First-principles data

r2SCAN+rVV10 predicts that PrRbS3Zn in Pnma, no. 62 has a volume of 24.4 Å³/atom.